compound  space group  case  method  remark  V impurity formation energy, referenced to bulk V and bulk Al [eV]
Ni-Al compound Ni2Al3  P-3m1  vanadium dopant on an Al site, lowest-energy inequivalent site  RPBE on r2SCAN geometries  not checked against measurements  1.58